Computed values

| compound | symmetry | case | theory | remark | result |
|---|---|---|---|---|---|
| BiCuOTe (100) | P4/nmm | d_slab = 6.1 Å | PBE | doubtful | DOS near E_F (about ±0.2 eV) 0.155 states/eV per atom |
| Sn3Pb3Ge6Si8 | Pm | - | PET-MAD-S 1.6 (machine-learned potential) | - | transverse sound velocity v_t of the polycrystalline aggregate 2.453 km s⁻¹; Debye temperature (elastic) 274.1 K |